vanadium aluminium carbide (space group P6_3/mmc, No. 194), vacancy-mediated Pt diffusion, on Al's site, paired with a vacancy of Al by PBEsol on r2SCAN geometries (remark: the same calculation in r2SCAN missed its lab check; diffusion in real samples may be far faster) -> activation energy of diffusion with equilibrium vacancies (against bulk Al) 3.97 eV